Computed values

| Crystal | Symmetry | Case | Method | Remark | Result |
|---|---|---|---|---|---|
| ordered Sn<sub>0.2</sub>Si<sub>0.8</sub>C | No. 44 | (001) in-plane biaxial strain of -3% | DFT (PBE) | doubtful | E<sub>strain</sub> 25.99 meV per atom |
| ordered HgSe<sub>0.75</sub>S<sub>0.25</sub> | No. 215 | (001) in-plane biaxial strain of +2.4% | PET-MAD-S 1.6+D3(BJ) (machine-learned potential) | - | E<sub>strain</sub> 2.860 meV per atom; direction-averaged in-plane stress σ<sub>ip</sub> (positive for tension) 0.685 GPa |
| PbAs<sub>2</sub>S<sub>4</sub> | No. 62 | (010) in-plane biaxial strain of +1.5% | DFT (PBE) | - | E<sub>strain</sub> 0.744 meV per atom; direction-averaged in-plane stress σ<sub>ip</sub> (positive for tension) 0.418 GPa |
| ordered Cd<sub>0.75</sub>Hg<sub>0.25</sub>S<sub>0.5</sub>Se<sub>0.5</sub> | No. 25 | (100) in-plane biaxial strain of +0.75% | MACE-MPA-0 (machine-learned potential) | - | E<sub>strain</sub> 0.694 meV per atom; direction-averaged in-plane stress σ<sub>ip</sub> (positive for tension) 0.520 GPa |